Computed values

InGaZnO4 (amorphous, quench rate = 270 K/ps), Zn atom (bonded to 5 O; to 4 O without the defect; 2.60 Å from the defect) at interstitial H (charge -1; as a hydroxyl; nearest metals Ga at 2.5 Å, Zn at 2.6 Å, Ga at 2.6 Å, In at 2.8 Å and Ga at 3.0 Å) | DFT (r2SCAN) (remark: such values missed their lab check; a learned potential made the glass; metals trap two of the electrons, and in HSE06 such forms are almost never as stable as charge +1; includes a lasting rearrangement of the glass) | quadrupole coupling C_Q of ⁶⁷Zn: -33.3 MHz | field-gradient asymmetry η: 0.52
2H-tungsten diselenide, In-on-W substitution (In_W) | r2SCAN+rVV10 | distance from the In atom to its nearest neighbour, Se (charge 0): 2.65 Å | displacement of the In atom from the lattice site (charge 0): 0.10 Å | distance from the In atom to its nearest neighbour, Se (charge -2): 2.63 Å | displacement of the In atom from the lattice site (charge -2): 0.10 Å
Si(100)-(2×1) surface with every surface dimer terminated by one F per atom, etch step (*Ge)(*Si)(*SiF)SiF + HF(g) → (*Ge)(*Si)SiF2 + *SiHF (HF breaking the Si-Si dimer bond; Ge in place of one of the site's Si neighbours), cell area 1.18 nm² | HSE06-D3(BJ)//r2SCAN+rVV10 (remark: not checked against measurements) | adsorption energy before reaction (negative if bound): -0.32 eV | reaction energy (from the separated reactants to the product): -1.42 eV
gas-phase dissociation Ir(acac)(cod) → Ir(acac) + cod, acac: acetylacetonato, cod: 1,5-cyclooctadiene | r2SCAN-D4//ωB97X-D3(BJ) (remark: not checked against measurements) | bond dissociation energy at 0 K: 5.26 eV
CH3Cl on Si-terminated Mo5Si3(110) | rev-vdW-DF2 (remark: this method missed its lab check) | adsorption energy (negative if bound): -0.45 eV | formation energy (against CH4(g), HCl(g) and H2(g)): 0.40 eV
bare (100) face of TiN, reaction SiMe2(nBu)(NMe2) → SiMe2(nBu)* + NMe2* (SiMe2(nBu)(NMe2) = butyl(dimethylamino)dimethylsilane), supercell area of 1.16 nm² | r2SCAN+rVV10 (remark: this method missed its lab check on barriers; crowded by its periodic images) | activation barrier (from the adsorbed state): 1.34 eV | transition-state energy (relative to the separated reactants): -0.20 eV
gaseous P2, name: diphosphorus | ωB97M-V//ωB97X-D3(BJ) | ground-state spin multiplicity: 1
gallium arsenide [#216], C on As's site at the perfect screw dislocation, Burgers vector 1/2⟨110⟩, line along ⟨110⟩, core structure: glide set, reconstructed with a double period, one defect per 16.0 Å of line | dielectric-dependent r2SCAN hybrid on r2SCAN geometries (remark: the same calculation in r2SCAN missed its lab check in Si) | binding energy to the dislocation (positive if they attract, charge -1): 0.28 eV
MoF3 adsorbed on Si-terminated hexagonal MoSi2(10-11) | optB88-vdW//rev-vdW-DF2 (remark: the same calculation in rev-vdW-DF2 missed its lab check on binding energies; the surface itself rearranges; a bond is so stretched that an adsorbate may be little more than its pieces; some starts fell apart, so it may be short-lived) | harmonic free energy of adsorption at 10 Pa (200 °C): -2.50 eV | harmonic free energy of adsorption at 10 Pa (300 °C): -2.22 eV | harmonic free energy of adsorption at 10 Pa (400 °C): -1.95 eV
nickel [#225], solute Ag on the (111) surface, Ag substituting for a mid-terrace surface Ni atom on unreconstructed vicinal (332), close-packed B-type steps (triangular microfacet), terrace width 11.3 Å, one Ag per 7.3 Å of step | RPBE on rescaled PBEsol geometries | magnetic moment of Ag: 0.0 μB
tetragonal barium titanate [#99], S-on-O substitution (S_O), substitutional site 1b, coordination number 2 with Ti ligands, mean bond length at the site 2.05 Å | DD-RSH-CAM (remark: the perfect host is probably unstable at 0 K; this charge state isn't settled) | distance from the S atom to its nearest neighbour, O (charge +4): 1.56 Å | displacement of the S atom from the lattice site (charge +4): 0.11 Å | distance from the S atom to its nearest neighbour, O (charge +2): 1.66 Å | displacement of the S atom from the lattice site (charge +2): 0.16 Å | distance from the S atom to its nearest neighbour, Ti (charge 0): 2.29 Å | displacement of the S atom from the lattice site (charge 0): 0.10 Å
an isolated pair of neutral Cs and Pb atoms, lowest electronic state found, head-on collision, by centre-of-mass energy | scalar-relativistic LDA (remark: not checked against measurements; lacks spin-orbit coupling, which matters here) | distance of closest approach (at 1 eV): 2.440 Å | distance of closest approach (at 3 eV): 2.252 Å | distance of closest approach (at 10 eV): 1.969 Å | distance of closest approach (at 30 eV): 1.669 Å | distance of closest approach (at 100 eV): 1.335 Å
Ru2Al3 [#139] | RPBE (remark: not checked against measurements) | product ρλ of resistivity and mean free path (constant mean free path, along a): 14.1 ×10⁻¹⁶ Ω m² | product ρλ of resistivity and mean free path (constant mean free path, along c): 32.3 ×10⁻¹⁶ Ω m² | product ρλ of resistivity and mean free path (constant mean free path, averaged over directions): 17.3 ×10⁻¹⁶ Ω m²
hydroxylated m-ZrO2(-111) slab carrying 4.5 bridging OH per nm², reaction HfI4 → HfI3* + I*, 1.33 nm² supercell, gas pressure 10 Pa | transition-state theory on HSE06-D3(BJ)//r2SCAN+rVV10 (remark: r2SCAN+rVV10 missed its lab check on sticking probabilities; includes a rearrangement of the surface) | Arrhenius activation energy of the reaction from the adsorbed state (250 °C): 0.48 eV | log10 of the rate constant of the reaction from the adsorbed state in s⁻¹ (250 °C): 7.8 | log10 of the forward rate per site in s⁻¹, ignoring the reverse reaction (250 °C): 3.9
H diffusing along the (11-22)[1-100] STGB of hcp Ru | DFT-PBEsol (remark: the same calculation in r2SCAN missed its lab check) | energy of the substitutional H above the most stable state of H there: 2.17 eV | energy of the interstitial H above the most stable state of H there: 0.00 eV
gas-phase oxidative addition RhCp + H2O → RhHCp(OH) | r2SCAN-D4//ωB97X-D3(BJ) (remark: the same calculation in ωB97M-V missed its lab check on activation energies) | activation enthalpy at 298 K (from separated reactants, singlet path): -13.4 kJ/mol
clean (0001) facet of Co, reaction CoCp2 → C10H9Co* + H* (by C-H scission; CoCp2 = bis(cyclopentadienyl)cobalt) at a full inhibitor layer of aniline (bound by aniline → C6H6N* + ½ H2; 2.0 per nm²), 1.47 nm² supercell, gas pressure 10 Pa | transition-state theory on optB88-vdW//r2SCAN+rVV10 (remark: not checked against measurements; an unconfirmed saddle; assumes that the H is carried off; its electronic state is in doubt; the inhibitors move aside, over an unknown barrier; with estimated vibrations) | log10 of the net rate per site in s⁻¹, ignoring competing reactions (150 °C): -0.1 | log10 of the net rate per site in s⁻¹, ignoring competing reactions (250 °C): -0.1 | log10 of the net rate per site in s⁻¹, ignoring competing reactions (350 °C): -0.2
an O vacancy near the interface of orthorhombic Hf0.5Zr0.5O2(100) on amorphous SiO2, 0.6 Å into the amorphous SiO2 from interface 1, total charge 0, reaction: among the atoms of the O vacancy + H2, a step that breaks Zr-H, Hf-H and Si-H and forms Zr-H, Hf-H and Si-H | hybrid DFT (HSE06) (remark: one path at one site in one model; not checked against measurements) | reaction energy (final less initial state): 0.00 eV
β-gallium oxide [#12], Al-Ga pair (Al_Ga–Ga_i), charge +1, at a 4-fold site of Ga, Cs symmetry, local vibrational mode: the only one | HSE06 at r2SCAN's lattice (remark: its lab check passed, but had no case like this; the structure may be metastable in r2SCAN) | harmonic wavenumber: 894 cm-1
Cl_O in amorphous In-Ga oxide (In:Ga = 2:1), oxygen position formerly bound to four indium atoms at 2.08, 2.14, 2.15 and 2.40 Å, Fermi level at the bottom of the conduction band, relative to half a molecule each of Cl2 and O2 | HSE06 (relaxed in HSE06) (remark: a learned potential made the glass; not checked against measurements; one site in one model) | formation energy (charge +1): 2.31 eV
coherent epitaxial film of Al0.25Ga0.75N on the (0001) surface of GaN, Al atom (bonded to 4 N at 1.90 Å; 1.0 Å into the Al0.25Ga0.75N from the interface at the N face (000-1) of GaN) in a stack | r2SCAN ΔSCF on HSE06 geometries (remark: atoms' shifts narrowly missed their lab check; one small model of the interface; the alloy is an ordered stand-in; the frozen core made Al's shifts 12% off in test molecules) | core-level Al 2p binding-energy shift (relative to the mean line inside the Al0.25Ga0.75N): -0.02 eV
gaseous SiMe(NEtMe), name: (ethylmethylamido)(methyl)silicon | ωB97M-V//ωB97X-D3(BJ) (remark: not checked against measurements) | adiabatic ionization energy: 7.49 eV
CuAl2 [I4/mcm], C-O pair (interstitial C and interstitial O), θ phase structure, 96-site supercell | RPBE on rescaled r2SCAN geometries (remark: not checked against measurements) | binding energy (of the most stable configuration found, positive if they attract): 0.086 eV
OSG (SiCOH) with two methyl groups per three Si atoms (modeled as Si27C18O45H54), reaction Si-O + HCl → Si-Cl + H-O of one molecule with one Si-O bond, single typical site: bond length 1.62 Å, Si under attack with 4 O neighbors, departing O with 2 Si neighbors and a bond angle of 139° | rev-vdW-DF2 on r2SCAN+rVV10 geometries (remark: barely checked against measurements; the glass is a bond-switching model; probably about 0.2 eV too low, to judge by coupled cluster on molecules) | transition-state energy (relative to the free gas and the empty glass): 1.24 eV | activation barrier (from the molecule's lowest state beside the bond): 1.61 eV